[r²SCAN] RaSr2(PO4)2 [R-3m, rhombohedral]: 3p orbital population per P atom (occupied states) = 1.0, occupied P 3p band centre relative to the VBM = -4.69 eV, 2p orbital population per O atom (occupied states) = 5.2, occupied O 2p band centre relative to the VBM = -2.38 eV
[r²SCAN] Sc4Rh5Cu [P4/mmm, tetragonal]: reflectance at a wavelength of 450 nm = 38 %, reflectance at a wavelength of 550 nm = 45 %, reflectance at a wavelength of 633 nm = 54 %, reflectance at a wavelength of 650 nm = 55 %
[r²SCAN] Hf2Co7 [Fmmm]: average volume of hafnium atoms by Bader partitioning = 12.9 Å3, average volume of cobalt atoms by Bader partitioning = 12.8 Å3
[r2SCAN+U+rVV10 shifted to the HSE06 gap] TlCaCrCl6 [P-31c, trigonal]: direct optical absorption onset E_onset at 1 μm⁻¹ = 3.25 eV, calculated absorption edge offset above Eg = 0.15 eV, direct optical absorption onset E_onset at 10 μm⁻¹ = 3.47 eV, direct contribution to the absorption coefficient at 589 nm = 0.00 per μm, η_max of an ideal 0.5 μm thick solar cell (direct transitions only) = 2.5 %
[r2SCAN+rVV10] Hg4I [C2/m, monoclinic]: average QTAIM charge of Hg = 0.10 e, average QTAIM charge of I = -0.41 e
[r²SCAN] Sr2Pt4CuSb3 [P-4m2, tetragonal]: L* = 75, redness (a*) = 2, colour coordinate b* = -1, CIE 1976 a,b chroma = 2
[r2SCAN+rVV10] In12Sn2Bi7 [P-6, hexagonal], 119Sn Mössbauer spectrum: average Mössbauer isomer shift (IS) referenced to CaSnO3 or SnO2 = 3.06 mm/s
[HSE06] Sr2Ag2SbP [P-6m2, hexagonal]: calculated energy gap = 0.30 eV
[r²SCAN] Ca2MgIn2 [C2/m]: L* = 82, redness (a*) = -2, colour coordinate b* = 10, CIE 1976 a,b chroma = 11
[r²SCAN] PbFCl-type CaHCl [P4/nmm]: average QTAIM charge of Ca = 1.55 e, average QTAIM charge of H = -0.72 e, average QTAIM charge of Cl = -0.83 e
[r2SCAN+rVV10] NaFeCl14 [P1, triclinic]: effective hole mass along a direction tilted 15° from the normal to the b–c plane = 3.3 m₀, hole effective mass along a direction 4° from [01−1] = 17 m₀, hole effective mass along a direction 13° from [1−1−1] = 26 m₀
[r2SCAN+rVV10] KTlAgBr6 [C2]: conduction-band density-of-states effective mass = 4.9 m₀, 300 K effective density of conduction-band states NC = 2.7e+20 cm⁻³, spacing of the two lowest conduction bands in the spin channel of the CBM = 0.92 eV, hole eff. mass = 5.9 m₀, valence-band density-of-states effective mass = 6.3 m₀, effective density of states for holes at T = 300 K = 3.9e+20 cm⁻³
[r²SCAN] CaLa3Ni8 [R3m, rhombohedral]: ε2 at 3 eV excluding the intraband (Drude) term = 18, ε2 at 5 eV excluding the intraband (Drude) term = 8.6
[r²SCAN] Y6Mg23Sb [Fm-3m, cubic]: reflectance at a wavelength of 450 nm = 68 %, reflectance at a wavelength of 550 nm = 65 %, reflectance at a wavelength of 633 nm = 64 %, reflectance at a wavelength of 650 nm = 63 %
[r2SCAN+rVV10] BaSr3Ir [Cmc2_1, orthorhombic]: bare plasma frequency ωpl = 1.91 eV, vF,rms = 3.38 ×10⁵ m/s, ρλ = 47.1 ×10⁻¹⁶ Ω m², minimum plasma frequency = 1.79 eV, maximum plasma frequency = 2.11 eV, ρλ along the most favorable axis = 36.5 ×10⁻¹⁶ Ω m²
[r²SCAN] SrHfWO6 [P-31c, trigonal]: abs(CQ) for Hf = 714 MHz, highest pure quadrupole resonance frequency of hafnium = 153 MHz, principal component of the electric field gradient at the tungsten site = 0.159 ×10²¹ V/m², asymmetry parameter of the electric field gradient at W = 0.00, principal component of the electric field gradient at the oxygen site = 1.32 ×10²¹ V/m², asymmetry parameter of the electric field gradient at O = 0.98
[r²SCAN] Y2Ir3Si5 [Ibam, orthorhombic]: average QTAIM charge of Y = 1.77 e, average QTAIM charge of Ir = -2.12 e, average QTAIM charge of Si = 0.56 e
[r²SCAN] MnCoNi2 [P4/mmm]: principal component of the electric field gradient at the manganese site = 0.40 ×10²¹ V/m², asymmetry parameter of the electric field gradient at Mn = 0.00, abs(CQ) for Mn = 3.19 MHz, highest pure quadrupole resonance frequency of manganese = 0.958 MHz, principal component of the electric field gradient at the cobalt site = 7.70 ×10²¹ V/m², asymmetry parameter of the electric field gradient at Co = 0.00
[r2SCAN+rVV10] Sr8Pd2P [C2/m, monoclinic]: bare plasma frequency ωpl = 1.94 eV, vF,rms = 2.83 ×10⁵ m/s, ρλ = 40.1 ×10⁻¹⁶ Ω m², minimum plasma frequency = 1.76 eV, maximum plasma frequency = 2.13 eV, ρλ along the most favorable axis = 32.6 ×10⁻¹⁶ Ω m²
[r2SCAN+rVV10] CsRbSnSe2S [C2/m, monoclinic]: mean atomic volume = 36.3 Å3/atom
[r²SCAN] Li2MgIr [P-43m, cubic]: 5d orbital population per Ir atom (occupied states) = 8.8, centroid of the occupied Ir 5d PDOS (EF = 0) = -1.53 eV
[r2SCAN shifted to the HSE06 gap] Li3PtIn3O8 [R-3m, rhombohedral]: refractive index n (λ → ∞) = 2.02, optical dielectric constant = 4.09, refractive index at a wavelength of 589 nm = 2.07, Δn(λ → ∞) = 0.131, Δn(589 nm) = 0.144, V-number = 28
[r²SCAN] La2Pt6Zn [P-3m1, trigonal]: E_f = -0.97 eV atom⁻¹
[r²SCAN] BaNi3Ge2 [C2/m]: orbital-resolved DOS at EF for Ba 5d (eV⁻¹ per Ba atom) = 0.48, orbital-resolved DOS at EF for Ni 3d (eV⁻¹ per Ni atom) = 0.62, orbital-resolved DOS at EF for Ge 4s (eV⁻¹ per Ge atom) = 0.030, orbital-resolved DOS at EF for Ge 4p (eV⁻¹ per Ge atom) = 0.47